{"formula": "Sc4InGa2AlN8", "sg": "Cm", "xc": "r2SCAN+rVV10", "calculated energy gap [eV]": 1.3}
{"formula": "Al2InO6Sc", "sg": "Cm", "xc": "DFT-r2SCAN", "atomic volume [A^3/atom]": 11}
{"formula": "ordered CdS0.5Te0.5", "sg": "R3m", "case": "neutral S-site vacancy (site 1 of 2), 32-site supercell, all Δμ = 0 relative to the elemental phases", "xc": "DFT-PBEsol", "formation enthalpy [eV]": 2.7}
{"formula": "GaSc", "sg": "Pm-3m", "case": "(110)-oriented surface, film thickness 9.5 Å", "xc": "DFT-PBEsol", "remark": "doubtful: it includes the strain energy of another functional's geometry", "γ_surf [J m-2]": 1.3}
{"formula": "YMn2GeC", "sg": "Cmcm", "xc": "DFT-PBEsol", "frequency of the lowest Γ-point optical mode (negative values denote imaginary frequencies) [cm^-1]": 124.0}
{"formula": "Na3PSe4", "sg": "P-42_1c", "xc": "DFT-PBE", "ΔHf [eV/atom]": -0.8}
{"formula": "ilmenite-type CoO3Ti", "case": "(0001)-oriented surface, film thickness 9.3 Å", "xc": "DFT-r2SCAN", "magnetization M [μ_B/atom]": 0.6}
{"formula": "Ni2GeSi", "sg": "P21/m", "xc": "DFT-PBEsol", "near-Fermi-level density of states (DOS, window half-width ≈ 0.2 eV) [states/eV per atom]": 0.267}
{"formula": "InAlN2", "sg": "Cm", "case": "(010) surface, 5.0 Å film", "xc": "DFT-PBEsol", "conduction band minimum below the vacuum level [eV]": 4.5}
{"formula": "O4SiTi", "sg": "P2", "case": "neutral Ti-site vacancy (site 2 of 3), 36-atom host supercell", "xc": "DFT-PBE", "total spin moment ms of the cell [μ_B]": 2, "largest atomic spin magnetic moment [μ_B]": 0.288}
{"formula": "LiFe6SiGe3", "sg": "R3m", "xc": "DFT-PBEsol", "ΔHf [eV/atom]": -0.3}
{"formula": "TiWTa4Al18", "sg": "Cmmm", "xc": "EAM (force field)", "bulk modulus K [GPa]": 45}
{"formula": "Br4CaCd", "sg": "P2/m", "case": "free-standing 2D crystal, 1-layer-thick film", "xc": "r2SCAN+D3(BJ)-ATM", "calculated Eg (direct) [eV]": 4.100}
{"formula": "ordered Si0.5Ge0.25Sn0.25", "sg": "P-6m2", "case": "Bi substituting for Sn, sublattice concentration 1/8", "xc": "DFT-PBE", "near-Fermi-level density of states (DOS, window half-width ≈ 0.4 eV) [states/eV per atom]": 0.173}
{"formula": "3R-MoSe2", "sg": "R3m", "case": "free-standing 2D crystal, 2-layer slab", "xc": "PBE+D3(BJ)", "remark": "doubtful", "conduction band minimum below the vacuum level [eV]": 3.9}
{"formula": "IrPtGeSi", "sg": "Pmn21", "case": "(100) surface, 5.4 Å film", "xc": "DFT-PBEsol", "near-Fermi-level density of states (DOS, window half-width ≈ 0.2 eV) [states/eV per atom]": 0.445}
{"formula": "ordered In0.5Ga0.25Al0.25N", "sg": "I-4", "case": "neutral Al-site vacancy, 32-site supercell, all Δμ = 0 relative to the elemental phases", "xc": "PET-OMat-S (machine-learned potential)", "formation enthalpy [eV]": 9.2}
{"formula": "Ti2SiGe", "sg": "P2/m", "xc": "BLYP", "near-Fermi-level density of states (DOS, window half-width ≈ 0.2 eV) [states/eV per atom]": 0.591, "average electron speed at the Fermi level [10⁵ m/s]": 3.290}
{"formula": "GaSb", "sg": "I-4m2", "case": "neutral Ga-site vacancy, biaxially strained by +3% in the (001) plane, cell of 32 atoms", "xc": "DFT-PBEsol", "mean outward relaxation of the nearest neighbours around the defect [Å]": -0.314, "largest displacement magnitude among host-lattice atoms [Å]": 0.332}
{"formula": "SnGeO4", "sg": "I41md", "case": "(110) surface, 4.6 Å film", "xc": "DFT-PBEsol", "calculated energy gap [eV]": 2.1}
{"formula": "IrPd3", "sg": "Pm-3m", "xc": "DFT-PBE", "Hill-averaged Young's modulus [GPa]": 220.1, "ν_VRH": 0.326, "longitudinal wave speed cL in a polycrystal [km/s]": 4.766, "polycrystalline transverse sound velocity [km/s]": 2.421, "ΘD (elastic) [K]": 327.5}
{"formula": "CSi", "sg": "R3m", "xc": "DFT-PBEsol", "cell length a [Å]": 3.081, "length of lattice vector c [Å]": 31.04, "crystal density [g/cm3]": 3.130, "mean distance to the closest neighbouring atom [Å]": 1.818, "minimum interatomic distance [Å]": 1.605, "lab value": "CSi (α (hexagonal), P63mc): density = 3.21 g/cm³"}
{"formula": "Al4GeO8", "sg": "C2/m", "case": "(001)-oriented surface, film thickness 22.8 Å", "xc": "DFT-r2SCAN", "γ_surf [J m-2]": 1.7}
{"formula": "Li4NaO6Re", "sg": "C2", "xc": "DFT-PBEsol", "ΔHf [eV/atom]": -2.0}